## interstitial hydrogen in amorphous indium titanium oxide (In:Ti = 5:1), -1 charge, hydroxyl H on an O linked to In at 2.17, 2.24 Å, next O at 1.55 Å from H
r²SCAN results
remark: a learned potential made the glass; this method's wavenumbers just missed their lab check
harmonic O-H stretch wavenumber: 3063 cm-1
O-H bond length: 0.994 Å
Bader charge of H: 0.61 e